Calculated properties

triclinic Br4 Cd2 I4 Pb1 Sn1 (space group P-1, No. 2) | SevenNet-l3i5 (machine-learned potential) (remark: doubtful: it includes the strain energy of another functional's geometry) | enthalpy of mixing ΔH_mix from the C2/m end members PbCdBr2I2 and SnCdBr2I2: 0.129 meV atom⁻¹